Q: What does MACE-MPA-0 (machine-learned potential) give for γ-titanium aluminide (+1% uniaxial strain along [100])?
A: The atomic volume is 16 Å^3/atom.

Q: What does PBE+U give for FeCoP2O8 (P21/m)?
A: The atomic volume is 12 Å^3/atom.